Simulation summary

- bare Mo(110) vs. amorphous Si3N4 (4.3 nm⁻² NH2, 4.3 nm⁻² NH), initial uptake of MoO2Cl2 after the inhibitor benzotriazole (100 Pa; a full layer wherever it stays), precursor partial pressure 10 Pa: transition-state theory on r2SCAN+rVV10 (no better than guessing on published processes) (remark: this method missed its lab check on sticking probabilities; first steps on ideal surfaces, not a film's selectivity; one patch of a glass that a learned potential made; the limits are for a further step that takes 1 s or no time; the slab has a lower form; this approach missed its lab check on selectivity; uptake on Mo(110) may be too high; uptake on Si3N4 may be too high) lower limit of log10 of the uptake rate on Mo(110) over that on Si3N4 (250 °C) 12.2, lower limit of log10 of the uptake rate on Mo(110) over that on Si3N4 (400 °C) 10.5, lower limit of log10 of the uptake rate on Mo(110) over that on Si3N4 (550 °C) 9.4, upper limit of log10 of the uptake rate on Mo(110) over that on Si3N4 (250 °C) 13.8, upper limit of log10 of the uptake rate on Mo(110) over that on Si3N4 (400 °C) 11.8, upper limit of log10 of the uptake rate on Mo(110) over that on Si3N4 (550 °C) 10.4